[revTPSS] Sr₃Y₂MoO₉ (P3̄m1, trigonal): hole effective mass mh* harmonically averaged over directions = 1.288 m_e
[DFT-HSE06] Mg6Te5Se (C2/m), +1.2% shear strain between [001] and [010] (remark: doubtful): hole effective mass mh* harmonically averaged over directions = 0.343 m_e